First-principles data

r2SCAN run on K2MoOCl5 (I4mm) finished: hole mass (harmonic mean over directions) = 2.156 m_e, largest spin moment on one atom = 0.881 μB
MACE-MPA-0 (machine-learned potential) run on Mo₅Ru (C2/m, monoclinic) finished: volume = 16 Å³ per atom